Q: What does hybrid DFT (HSE06) give for a Zn dopant on a Si site in FeZr6Si2 (space group P31m, trigonal) (1 in 6)?
A: The substitution energy E_sub is 1.65 eV.

Q: What does hybrid DFT (HSE06) give for a Zn dopant on a Pd site (12-fold site) in InPd5Sb (space group P4/mmm, tetragonal) (1 in 20) (remark: doubtful: it includes the strain energy of another functional's geometry)?
A: The substitution energy E_sub is 0.71 eV.

Task: estimate the hybrid DFT (HSE06) result for a Pb dopant on a Zn site in Al2ZnO4 spinel (space group Fd-3m, cubic) (1 in 4).
Answer: substitution energy E_sub 4.37 eV

Q: What does PET-OMat-S (machine-learned potential) give for a Fe dopant on a Si site in Ni2HfSi2 (space group I4/mmm, tetragonal) (1 in 10)?
A: The substitution energy E_sub is 2.24 eV.

Task: estimate the PET-OMat-S+D3(BJ) (machine-learned potential) result for a P dopant on a Se site (site 1 of 2) in epsilon-InSe (1 in 16).
Answer: substitution energy E_sub 1.47 eV

Q: What does SevenNet-l3i5 (machine-learned potential) give for Rh substituting for Mg in wurtzite MgSe (space group P63mc) (1 in 24)?
A: The substitution energy E_sub is 3.77 eV.

Q: What does DFT (PBEsol) give for a Co dopant on a Ni site in Ga5Ni (space group I4/mcm, tetragonal) (1 in 4) (remark: doubtful)?
A: The substitution energy E_sub is 0.08 eV.

Q: What does SevenNet-0 (machine-learned potential) give for a Ni dopant on a Cu site (next to 1 Co, 1 Cu and 6 Sn) in Sn6Cu3Au2Co (space group P3m1, trigonal) (1 in 9)?
A: The substitution energy E_sub is -0.48 eV.

Q: What does DFT (LDA) give for Ag substituting for Ti in C15 TiCo2 (space group Fd-3m) (1 in 16) (remark: doubtful: it includes the strain energy of another functional's geometry)?
A: The substitution energy E_sub is 1.53 eV.

Q: What does vdW-DF2 give for a Si dopant on an Al site (site 3 of 3) in AlScN2 (space group C2/m, monoclinic) (1 in 8) (remark: doubtful: it includes the strain energy of another functional's geometry)?
A: The substitution energy E_sub is 2.93 eV.

Task: estimate the PET-OMAD-S (machine-learned potential) result for Al substituting for W in W (space group Im-3m) (1 in 32).
Answer: substitution energy E_sub 0.20 eV

Q: What does PET-OMat-S (machine-learned potential) give for Ge substituting for As in In3AlP2As2 (space group Amm2) (1 in 8)?
A: The substitution energy E_sub is 1.21 eV.